First-principles data

r²SCAN+rVV10 gives Li2HgBi (Fm-3m) a width of the hyperbolic range of photon energy of 0.00 eV, a chroma C* of 1, a lightness L* of 86, a redness a* of 0.00, a yellowness b* of -1 and a least plasma energy over polarisations of 6.60 eV.
r²SCAN gives CuAu2Sn3Sb3 (R3m) a volume of 24.3 Å³ per atom.
the Bethe-Salpeter equation (on r²SCAN's bands) predicts that Sn2(BO3)Cl (P321) (gap: G0W0) has a binding energy of the lowest singlet exciton by the Bethe-Salpeter equation of 0.455 eV, a height of the first bright exciton above the lowest singlet of 0.000 meV, a total oscillator strength of the first bright exciton of 5.12 per nm³, a best-polarised oscillator strength of the first bright exciton of 7.7 per nm³ and a height of the lowest singlet exciton above the lowest triplet of 403.2 meV.
r²SCAN gives Ta4GaC3 (R-3m) a magnetic moment of 0.00 μB per atom.
r²SCAN gives Na3AuO (Pm-3m) a volume of 18.7 Å³ per atom.
r²SCAN+rVV10 predicts that Ba3I5Cl (Amm2) has a density of 4.99 g/cm³, an energy above competing phases of 87 meV/atom and a cohesive energy of 3.88 eV/atom.
an independent-particle absorption spectrum (r²SCAN, shifted to HSE06's gap) gives SrAl2P2 (P6_3/mmc) an electronic permittivity by independent particles of 8.94, a long-wave birefringence by independent particles of 0.129, a long-wave refractive index by independent particles of 2.99, a spread of the onset of absorption between polarisations of 0.24 eV and a calculated height of the onset of absorption above the band gap of 1.39 eV.
r²SCAN gives Cs2KLi3Sb2 (R3m) a volume of 37.7 Å³ per atom.
HSE06 gives CaIrO3-type alumina a calculated least direct gap of 6.49 eV. As measured, Al2O3 (α (sapphire), R-3c) has a band gap of 8.8 eV.
r²SCAN gives YbNi2Si2 (I4/mmm) a volume of 14.7 Å³ per atom.
r²SCAN predicts that ε-NiIn (P6/mmm) has a phonon-limited resistivity at 300 K along the best direction of 3.49 μΩ cm, a ratio of the highest to the lowest resistivity by direction of 7.26, a phonon-limited resistivity at 77 K by Ziman's formula in r2SCAN of 1.34 μΩ cm, a rise of the phonon-limited resistivity with temperature at 300 K in r2SCAN of 0.36 % per K, a Drude lifetime of the electrons at 300 K in r2SCAN of 22.3 fs and a plasma energy in r2SCAN of 5.17 eV.
HSE06 predicts that TiSnO4 (Cmmm) has a volume of 11.2 Å³ per atom.